First-principles data

Task: estimate the LAK on r2SCAN geometries result for an O atom (bonded to 3 In and 1 Zn at 2.01 to 2.27 Å) in amorphous In-Ga-Zn oxide (In:Ga:Zn = 4:1:1) (defect-free, quenched sample 3) (remark: such values missed their lab check; a learned potential made the glass).
Answer: ¹⁷O quadrupolar coupling constant C_Q 2.52 MHz

Task: estimate the rev-vdW-DF2 result for CH$_3$CH(CH$_3$)CHC(CH$_3$)CH$_3$* → CH$_3$C(CH$_3$)CHC(CH$_3$)CH$_3$* + H* on Ru(10$\bar{1}$1) (remark: not checked against measurements).
Answer: reaction energy for separately adsorbed reactants and products -0.52 eV

Task: estimate the LAK on r2SCAN geometries result for an O atom (bonded to 3 Ga at 1.86 to 1.96 Å) in non-crystalline Ga$_2$O$_3$ (quenched structure 2, no defects) (remark: such values missed their lab check; a learned potential made the glass).
Answer: ¹⁷O quadrupolar coupling constant C_Q 4.91 MHz

Q: What does ωB97X-D3(BJ) give for gaseous W(PF3)2⁻ (doublet, anion of: bis(trifluorophosphine)tungsten)?
A: The W(center)–P(ligand) distance is 2.163 Å and the P-W-P bond angle is 83 degrees.